Computed values

Crystal  Symmetry  Method  Result
Cs2W6Br3Cl11  P31c  DFT-r2SCAN  density 5.08 g/cm³; energy above competing phases 11 meV/atom; cohesive energy 4.20 eV/atom
Zr$_2$CuZn  Fm$\bar{3}$m  DFT-r2SCAN  density 7.22 g/cm³; energy above competing phases 58 meV/atom; cohesive energy 4.37 eV/atom; states at Fermi level 0.91 per eV per atom